1. Cl on O's site in amorphous InGaZnO4 of low density (4.75 g/cm³), at an O site originally bonded to Zn at 1.95 Å, Zn at 2.00 Å, Zn at 2.05 Å, In at 2.06 Å: DD-PBE0 (remark: a learned potential made the glass; not checked against measurements; one site in one model; includes a lasting rearrangement of the glass) charge-state transition level (+1/-1) under the CBM 0.42 eV